crystal	space group	system	theory	remark	calculated energy gap [eV]	experiment
(100) AgSbS2 surface	Pnma	6.2 Å thick film	HSE06	-	0.9	bulk AgSbS2 (phase not stated): band gap 1.73 eV
ZrNH	F-43m	(110) surface, 7.0 Å film	GGA-PBEsol	-	1.6	-
(100) ZnO surface	I4/m	8.2 Å thick film	HSE06	-	3.0	bulk ZnO (wurtzite, P63mc): band gap 3.37 eV (bulk)
BaRu2Ge2	Fddd	-	HSE06	-	0.0	-
TiTaNi2Al2Si2	Pmm2	-	HSE06	-	0.0	-
MgZnIn	-	(11-20)-oriented slab, thickness ≈ 9 Å	HSE06	-	0.0	-
(11-20) SrGe2 surface	R-3m	8.2 Å thick film	HSE06	doubtful: the gap is so narrow that the bands may be crossed or inverted	0.1	-
SrCaNCl	R3m	(11-20) surface, 7.5 Å film	HISS	-	2.0	-
Ti2ZrMoTe8	P2/m	2D slab, 2 ML	HISS	not the ground state	0.0	-
Ag2SiTe3	Cc	(010) surface, 6.6 Å film	HISS+SOC	-	0.6	-
L12 PtNi3	Pm-3m	(111) surface, 8.3 Å film	PBEsol+DMFT	-	0.0	-
Co3Zn2Ge2	-	(0001)-oriented slab, thickness ≈ 13 Å, indices referred to the ordered cell, Cd substituted for the outermost Zn	r²SCAN	-	0.0	-